First-principles data

With r2SCAN, we obtain for Sn(PF6)2 (No. 205) a ΔEQ(¹¹⁹Sn) of 0.03 mm/s. Calculations on gamma-SnF2 (No. 92) with r2SCAN+rVV10 yield a ΔEQ(¹¹⁹Sn) of 1.78 mm/s.